Computed values

## ordered Al0.625In0.375 (space group Amm2)
PBEsol results
remark: doubtful: the cell and its end members may not have kept one structure
ΔH_mix from the P63/mmc end members Al and In: 153.9 meV/atom